r2SCAN meta-GGA gives Zr2As2TeSe (Imm2) a first-neighbor distance r(As–As) of 2.56 Å, a Zr–Se nearest-neighbor distance of 2.82 Å, a Zr–As nearest-neighbor distance of 2.84 Å and a Zr–Te nearest-neighbor distance of 2.88 Å.
r²SCAN+rVV10 predicts that W2NCl9 (P21/c) has a W–N nearest-neighbor distance of 1.73 Å and a W–Cl nearest-neighbor distance of 2.27 Å.
r2SCAN meta-GGA gives tetragonal AmOBr (P4/nmm) an Am–O nearest-neighbor distance of 2.32 Å and an Am–Br nearest-neighbor distance of 3.22 Å.
r²SCAN+rVV10 predicts that monoclinic SrCa₂SnTe₄ (P2/m) has a Ca–Te nearest-neighbor distance of 3.16 Å, a Sn–Te nearest-neighbor distance of 3.23 Å and a Sr–Te nearest-neighbor distance of 3.28 Å.
r2SCAN meta-GGA predicts that Ti2CuZn3 (Fmmm) has a Cu–Zn nearest-neighbor distance of 2.42 Å, a first-neighbor distance r(Ti–Ti) of 2.78 Å and a Ti–Zn nearest-neighbor distance of 2.80 Å.
r²SCAN+rVV10 predicts that triclinic C₁₁H₁₀N₂O₅ (P-1) has a C–H nearest-neighbor distance of 1.08 Å, a C–O nearest-neighbor distance of 1.21 Å, an O–N nearest-neighbor distance of 1.22 Å, a C–N nearest-neighbor distance of 1.37 Å and a first-neighbor distance r(C–C) of 1.38 Å.
r2SCAN meta-GGA gives ScNi3P2 (C2/m) a Ni–P nearest-neighbor distance of 2.13 Å and a Sc–P nearest-neighbor distance of 2.74 Å.
r2SCAN meta-GGA gives V12GaGe3 (Pmmm) a first-neighbor distance r(V–V) of 2.36 Å, a V–Ge nearest-neighbor distance of 2.64 Å and a V–Ga nearest-neighbor distance of 2.65 Å.
r2SCAN meta-GGA gives tetragonal Mo₂NiB₂ a first-neighbor distance r(B–B) of 1.80 Å, a Ni–B nearest-neighbor distance of 2.29 Å and a Mo–B nearest-neighbor distance of 2.32 Å.
r²SCAN+rVV10 predicts that rhombohedral K₃Sc₃SnSe₈ (R-3m) has a Sc–Se nearest-neighbor distance of 2.72 Å, a Sn–Se nearest-neighbor distance of 2.73 Å and a K–Se nearest-neighbor distance of 3.25 Å.
r2SCAN meta-GGA predicts that SrCu2Zn (Pmmn) has a Cu–Zn nearest-neighbor distance of 2.48 Å and a Sr–Cu nearest-neighbor distance of 3.04 Å.
r²SCAN+U predicts that NiVSbO6 (P-31c) has a V–O nearest-neighbor distance of 1.88 Å, a Sb–O nearest-neighbor distance of 1.98 Å and a Ni–O nearest-neighbor distance of 2.12 Å.